| Crystal | Space group | Case | Theory | Electron affinity [eV] |
|---|---|---|---|---|
| cubic Cs2SeCl6 | Fm-3m | (110) facet, d_slab = 10.9 Å | DFT (r2SCAN) | 4.1 |